First-principles data

When Pt₄GePb in P-6m2 is calculated with PET-MAD-S 1.6 (machine-learned potential), the elastic constant C11 is 164.9 GPa, the elastic constant C12 is 242.2 GPa, the elastic constant C13 is 113.1 GPa, the elastic constant C33 is 236.8 GPa and the elastic constant C44 is 7.86 GPa.
We ran PET-OMAD-S (machine-learned potential) on LiSb₂ in Pa-3 and found that its elastic constant C11 is -13.77 GPa, its elastic constant C12 is 68.25 GPa and its elastic constant C44 is -26.21 GPa.
When PdSiC in F-43m is calculated with PET-OMat-S (machine-learned potential), the elastic constant C11 is 59.54 GPa, the elastic constant C12 is 177.2 GPa and the elastic constant C44 is -781.0 GPa.
We ran DFT (PBE) on CoMo in Pm-3m (remark: doubtful: the cell is unstable against strain in DFT) and found that its elastic constant C11 is 177.6 GPa, its elastic constant C12 is 252.8 GPa and its elastic constant C44 is 112.2 GPa.
When Ni in Im-3m is calculated with DFT (LDA) (remark: doubtful: the cell is unstable against strain in DFT), the elastic constant C11 is 226.0 GPa, the elastic constant C12 is 267.2 GPa and the elastic constant C44 is 176.2 GPa.
We ran EAM (force field) on TiCo₂Al in P4/mmm (remark: doubtful: it relaxed to a cell whose proportions differ from the given one's by over 8%) and found that its elastic constant C11 is 175.9 GPa, its elastic constant C12 is 23.72 GPa, its elastic constant C13 is 114.1 GPa, its elastic constant C33 is 174.2 GPa and its elastic constant C44 is 67.41 GPa.
We ran PET-OMAD-S (machine-learned potential) on In2NSb in P-4m2 and found that its elastic constant C11 is 70.39 GPa, its elastic constant C12 is 79.98 GPa, its elastic constant C13 is 60.09 GPa, its elastic constant C33 is 90.80 GPa and its elastic constant C44 is 24.66 GPa.
When Ni₂AsBr in P-4m2 is calculated with WC (remark: doubtful), the elastic constant C11 is 111.3 GPa, the elastic constant C12 is 43.59 GPa, the elastic constant C13 is 83.86 GPa, the elastic constant C33 is 215.2 GPa and the elastic constant C44 is -9.82 GPa.
When LaLuO₃ in P3m1 is calculated with SevenNet-l3i5+D3(BJ) (machine-learned potential) (remark: doubtful: the cell is unstable against strain in DFT), the elastic constant C11 is 201.6 GPa, the elastic constant C12 is 150.4 GPa, the elastic constant C13 is 84.68 GPa, the elastic constant C33 is 150.2 GPa and the elastic constant C44 is 64.18 GPa.
We ran SevenNet-0 (machine-learned potential) on AuBi2 in Fm-3m (on the lattice of AuIn2) and found that its elastic constant C11 is 145.6 GPa, its elastic constant C12 is 109.0 GPa and its elastic constant C44 is 0.17 GPa.
We ran DFT (r2SCAN) on C40 WAl₂ (remark: doubtful: the cell is unstable against strain in DFT) and found that its elastic constant C11 is 305.2 GPa, its elastic constant C12 is 94.15 GPa, its elastic constant C13 is 87.74 GPa, its elastic constant C33 is 401.9 GPa and its elastic constant C44 is -171.2 GPa.
When HgPbSe2 in P3m1 is calculated with PET-OMat-S (machine-learned potential), the elastic constant C11 is 41.72 GPa, the elastic constant C12 is 24.33 GPa, the elastic constant C13 is 24.24 GPa, the elastic constant C33 is 43.95 GPa and the elastic constant C44 is -4.79 GPa.
When Na₂CdSe₂O₆ in R-3m is calculated with DFT (LDA) (remark: doubtful: the cell is unstable against strain in DFT), the elastic constant C11 is 62.76 GPa, the elastic constant C12 is 103.2 GPa, the elastic constant C13 is 28.65 GPa, the elastic constant C33 is 74.13 GPa and the elastic constant C44 is -99.33 GPa.
We ran PET-OMAD-S (machine-learned potential) on TaNbCSi in R3m and found that its elastic constant C11 is 243.1 GPa, its elastic constant C12 is 139.9 GPa, its elastic constant C13 is 168.1 GPa, its elastic constant C33 is 290.6 GPa and its elastic constant C44 is -20.77 GPa.
We ran DFT (PBEsol) on T-YTaO₄ in I4₁/a (remark: doubtful: the cell is unstable against strain in DFT) and found that its elastic constant C11 is 248.5 GPa, its elastic constant C12 is 144.9 GPa, its elastic constant C13 is 62.55 GPa, its elastic constant C33 is 212.2 GPa and its elastic constant C44 is 26.50 GPa.
When BeSc₂P₂Se in P-6m2 is calculated with PET-OMat-S (machine-learned potential) (remark: doubtful: the cell is unstable against strain in DFT), the elastic constant C11 is 84.72 GPa, the elastic constant C12 is 40.60 GPa, the elastic constant C13 is 46.66 GPa, the elastic constant C33 is 160.2 GPa and the elastic constant C44 is -9.28 GPa.